Calculated properties

crystal & symmetry & case & theory & lowest optical phonon at the zone centre (negative if imaginary) [cm⁻¹] \\
\hline
NNb₂Si & P4/mmm & - & PET-OMAD-S (machine-learned potential) & -188.2 \\
CaF2-type nickel disilicide & - & - & DFT (PBE) & 296.1 \\
KNbS₃ & R3m & - & SevenNet-0 (machine-learned potential) & 70.39 \\
anhydrous magnesium chloride & - & sheet & AM05 & 153.0 \\